Q: What does r²SCAN+rVV10 give for La6S5 (C2/m)?
A: The small-sphere absorption in water over the 400–700 nm range is 40 μm²/μm³ and the small-sphere absorption in water over the 700–1350 nm range is 10 μm²/μm³.

Task: estimate the HSE06 result for CoMn4O8 (C2/m).
Answer: computed bandgap energy 1.27 eV